DFT results

When HfCp(NMe2)3 adsorbed on hydroxylated monoclinic ZrO2(-111), with 4.5 bridging OH per nm² (molecular adsorbate, areal density 0.75 nm⁻²) is calculated with r2SCAN+rVV10 (remark: at best metastable, as a reacted form is lower in r2SCAN+rVV10), the shortest N_ads–Zr_surf bond distance is 2.60 Å, the shortest Hf_ads–O_surf bond distance is 2.33 Å, the largest Hf-N bond length change upon adsorption is 0.250 Å, the largest Hf-C bond length change upon adsorption is 0.059 Å and the largest C-N bond length change upon adsorption is 0.027 Å.